DFT results

Crystal  Symmetry  Case  Functional  Remark  Density of states at the Fermi level [states/(eV atom)]
CoSi  P213  randomly placed interstitial C atoms, 12.0 per 100 lattice sites, begun with parallel moments  PBEsol  the interstitials may not be on their most stable site; the lattice partly rebuilt itself on relaxing; a cell changed shape, which a film might not allow; not fully relaxed  0.42
copper dialuminide  I4/mcm  randomly distributed In_Al substitutional defects, Al-site fraction 9%, overall site fraction 6.2/100  LDA on PBEsol geometries  -  0.33
Al3Hf  I4/mmm  free-standing 0.62 nm diameter [100] nanowire, D022 structure, 7 atoms per repeat, as Al5Hf2  PBEsol + non-self-consistent spin-orbit coupling on rescaled r2SCAN geometries  run without spin, though it may be magnetic  0.765
zirconium trialuminide  I4/mmm  freestanding 0.47-nm-diameter nanowire oriented along the [100] direction, Strukturbericht D0₂₃, 4 atoms per translational repeat, stoichiometry Al₃Zr  r2SCAN  magnetic here, unlike the bulk, perhaps spuriously; functionals differ widely on its moments  0.391
osmium monosilicide  Pm-3m  freestanding 0.57-nm-diameter nanowire oriented along the [100] direction, 6 atoms per unit cell, composition Os₃Si₃  PBEsol + non-self-consistent spin-orbit coupling on rescaled r2SCAN geometries  functionals differ widely on its moments; its moments gain little, and may vanish with more k-points; run without spin, though it may be magnetic  0.680
tantalum disilicide  P6₂22  freestanding 1.31-nm-thick (0001)-oriented thin film, 6-atomic-layer-thick film  r2SCAN  -  0.660
ruthenium metal  P6₃/mmc  random distribution of V on the Ru sublattice, 12.0 defects per 100 lattice sites  LDA on PBEsol geometries  -  0.85
nickel monosilicide  Pnma  randomly distributed Nb_Ni substitutional defects, Ni-site fraction 24%, overall site fraction 12.0/100  PBEsol  the lattice partly rebuilt itself on relaxing; a cell changed shape, which a film might not allow; not fully relaxed  0.40
Ta  Im-3m  randomly placed Mo atoms on Ta sites, 12.0 per 100 lattice sites  r2SCAN on PBEsol geometries  -  1.1
rhenium  P6₃/mmc  freestanding 1.25-nm-diameter nanowire oriented along the [0001] direction, 37-atom repeat unit  RPBE on rescaled r2SCAN geometries  -  1.00
amorphous solid Rh₆₅Ti₃₅  -  from a melt-quench simulation  PBEsol  one sample is partly crystalline; a learned potential made the glass  0.68
amorphous solid Co₃₅Mo₆₅  -  quenched melt, initial moments set parallel  LDA on PBEsol geometries  a learned potential made the glass  1.1